Simulation summary

According to r2SCAN, Pt2B (Fddd) has a Fermi-level DOS projected onto Pt 5d orbitals (per eV per Pt atom) of 0.23 and a Fermi-level DOS projected onto B 2p orbitals (per eV per B atom) of 0.15.
According to r2SCAN+rVV10, NiSe3SnZr (Cmcm) has a Fermi-level DOS projected onto Ni 3d orbitals (per eV per Ni atom) of 0.13, a Fermi-level DOS projected onto Zr 4d orbitals (per eV per Zr atom) of 0.29, a Fermi-level DOS projected onto Sn 5s orbitals (per eV per Sn atom) of 0.002, a Fermi-level DOS projected onto Sn 5p orbitals (per eV per Sn atom) of 0.007 and a Fermi-level DOS projected onto Se 4p orbitals (per eV per Se atom) of 0.067.